r2SCAN gives LiYC in F-43m an electron band mass of 1.47 m₀.
r2SCAN+rVV10 predicts that RbCs2K2F5 in C2/m, monoclinic has an electron band mass of 0.46 m₀.
LDA predicts that KNO2 (potassium nitrite) in C2, monoclinic (remark: doubtful) has an electron band mass of 2.74 m₀.
r2SCAN+D3(BJ) gives BaAg2GeSSe3 in P1, triclinic an electron band mass of 0.22 m₀.